SiO2(101)-supported Fe_5 (α-cristobalite phase, 2.4 –OSiMe3 and 2.4 –OH per nm² of surface), lowest total energy among the structures sampled, no cluster-surface reaction | PBEsol (remark: the same calculation in r2SCAN+rVV10 missed its lab check; may include a change of the surface itself; an atom lies within the surface; rests on an intact structure that is metastable against reacting with the surface) | energy per atom above the bulk-metal reference 2.55 eV | mean adsorption energy per atom relative to free atoms (positive = exothermic) 3.10 eV | E_3 + E_2 − EN (adsorbed clusters, N the total number of atoms) 3.95 eV